Computed values

bare W(110), p-toluidine adsorbed, 1.13 nm² cell, gas at 10 Pa | transition-state theory on r2SCAN+rVV10 | log10 of the equilibrium site occupancy (fraction of sites) by the intact molecule at 250 °C, neglecting reactions 0.0
a-SiO2 with a surface OH coverage of 4.1 per nm², bis(ethylcyclopentadienyl)ruthenium adsorbed on a full inhibitor layer of methanesulfonic acid (bound by MeSO3H + OH* → CH3SO3* + H2O; 3.4 per nm²), less one molecule per cell,, 1.45 nm² surface unit cell, gas-phase pressure of 10 Pa | transition-state theory on ωB97M-V//r2SCAN+rVV10 (remark: not checked against measurements; one patch of a glass that a learned potential made; the slab has a lower form; with estimated vibrations) | log10 of the equilibrium site occupancy (fraction of sites) by the intact molecule at 250 °C, neglecting reactions -5.9
bare (0001) face of ruthenium, trimethylaluminium adsorbed on a full inhibitor layer of aniline (bound by aniline → C6H6N* + ½ H2; 1.9 per nm²), 1.57 nm² surface unit cell, gas-phase pressure of 10 Pa | transition-state theory on rev-vdW-DF2//r2SCAN+rVV10 (remark: not checked against measurements; with estimated vibrations) | log10 of the equilibrium site occupancy (fraction of sites) by the intact molecule at 250 °C, neglecting reactions -1.2
non-crystalline Si3N4 with 4.3 surface NH2 and 4.3 surface NH per square nanometer, tricarbonyl(cycloheptatriene)molybdenum adsorbed, 1.16 nm² surface unit cell, gas-phase pressure of 10 Pa | transition-state theory on HSE06-D3(BJ)//r2SCAN+rVV10 (remark: not checked against measurements; one patch of a glass that a learned potential made; the slab has a lower form) | log10 of the equilibrium site occupancy (fraction of sites) by the intact molecule at 250 °C, neglecting reactions -4.8
a-Al2O3 with a surface OH coverage of 7.2 per nm², trimethylaluminium adsorbed on a full inhibitor layer of (dimethylamino)trimethylsilane (bound by SiMe3(NMe2) + H* → SiC3H9* + C2H7N; 2.7 per nm²), less one molecule per cell,, 1.11 nm² surface unit cell, gas-phase pressure of 10 Pa | transition-state theory on ωB97M-V//r2SCAN+rVV10 (remark: not checked against measurements; one patch of a glass that a learned potential made; the slab has a lower form; with estimated vibrations) | log10 of the equilibrium site occupancy (fraction of sites) by the intact molecule at 250 °C, neglecting reactions 0.0
amorphous HfO2 with 6.7 F per nm², butanethiol adsorbed, 1.19 nm² cell, gas at 10 Pa | transition-state theory on rev-vdW-DF2//r2SCAN+rVV10 (remark: not checked against measurements; includes a rearrangement of the surface; one patch of a glass that a learned potential made; the slab has a lower form) | log10 of the equilibrium site occupancy (fraction of sites) by the intact molecule at 250 °C, neglecting reactions -3.5
clean TiN(100) surface, bis(ethylcyclopentadienyl)ruthenium adsorbed on a full inhibitor layer of trimethoxy(propyl)silane (bound by Si(nPr)(OMe)3 → SiC5H13O2* + CH3O*; 1.7 per nm²), less one molecule per cell,, 1.78 nm² surface unit cell, gas-phase pressure of 10 Pa | transition-state theory on r2SCAN+rVV10 (remark: not checked against measurements; its electronic state is in doubt; with estimated vibrations) | log10 of the equilibrium site occupancy (fraction of sites) by the intact molecule at 250 °C, neglecting reactions -4.8
Cu(100), with half a layer of Cl in fourfold hollows (c(2×2)), (dimethylamino)trimethylsilane adsorbed, 1.01 nm² cell, gas at 10 Pa | transition-state theory on r2SCAN+rVV10 (remark: not checked against measurements) | log10 of the equilibrium site occupancy (fraction of sites) by the intact molecule at 250 °C, neglecting reactions -7.9